{"compound": "AsCdRb", "space_group": "No. 129", "method": "PBEsol", "second-order elastic constant C44 [GPa]": 11.10, "ν_VRH": 0.250, "longitudinal wave velocity of the polycrystalline aggregate [km/s]": 2.941, "transverse sound velocity v_t of the polycrystalline aggregate [km/s]": 1.698, "elastic-constant Debye temperature T_D [K]": 183.3}
{"compound": "AuNbTi2", "space_group": "No. 225", "method": "HSE06", "second-order elastic constant C44 [GPa]": 47.47, "ν_VRH": 0.335, "longitudinal wave velocity of the polycrystalline aggregate [km/s]": 4.978, "transverse sound velocity v_t of the polycrystalline aggregate [km/s]": 2.481, "elastic-constant Debye temperature T_D [K]": 326.2}
{"compound": "BaNRu", "space_group": "No. 131", "method": "MACE-MPA-0 (machine-learned potential)", "second-order elastic constant C44 [GPa]": 20.59, "ν_VRH": 0.322, "longitudinal wave velocity of the polycrystalline aggregate [km/s]": 3.768, "transverse sound velocity v_t of the polycrystalline aggregate [km/s]": 1.931, "elastic-constant Debye temperature T_D [K]": 232.9}
{"compound": "BaNaP", "space_group": "No. 129", "method": "PET-OMat-S (machine-learned potential)", "second-order elastic constant C44 [GPa]": 17.74, "ν_VRH": 0.252, "longitudinal wave velocity of the polycrystalline aggregate [km/s]": 3.949, "transverse sound velocity v_t of the polycrystalline aggregate [km/s]": 2.273, "elastic-constant Debye temperature T_D [K]": 244.8}
{"compound": "Ba3STe2", "space_group": "No. 164", "method": "PET-OMAD-S (machine-learned potential)", "second-order elastic constant C44 [GPa]": 27.54, "ν_VRH": 0.267, "longitudinal wave velocity of the polycrystalline aggregate [km/s]": 3.414, "transverse sound velocity v_t of the polycrystalline aggregate [km/s]": 1.925, "elastic-constant Debye temperature T_D [K]": 189.2}
{"compound": "PtCu2Al", "space_group": "P4/mmm", "method": "EAM (force field)", "remark": "doubtful: it relaxed to a cell whose proportions differ from the given one's by over 8%", "second-order elastic constant C44 [GPa]": 62.30, "ν_VRH": 0.369, "longitudinal wave velocity of the polycrystalline aggregate [km/s]": 3.983, "transverse sound velocity v_t of the polycrystalline aggregate [km/s]": 1.814, "elastic-constant Debye temperature T_D [K]": 257.9}
{"compound": "FeSi", "space_group": "No. 221", "system": "under 12 GPa pressure", "method": "r²SCAN", "second-order elastic constant C44 [GPa]": 146.7, "ν_VRH": 0.287, "longitudinal wave velocity of the polycrystalline aggregate [km/s]": 8.704, "transverse sound velocity v_t of the polycrystalline aggregate [km/s]": 4.759, "elastic-constant Debye temperature T_D [K]": 739.5, "experimental value": "FeSi (phase not stated) at ambient pressure: Debye temperature 680 K (from elastic constants, calculated from measured elastic constants)"}
{"compound": "ScTaO4", "space_group": "I-4m2", "method": "PET-OMAD-S (machine-learned potential)", "second-order elastic constant C44 [GPa]": 31.48, "ν_VRH": 0.359, "longitudinal wave velocity of the polycrystalline aggregate [km/s]": 6.300, "transverse sound velocity v_t of the polycrystalline aggregate [km/s]": 2.954, "elastic-constant Debye temperature T_D [K]": 420.2}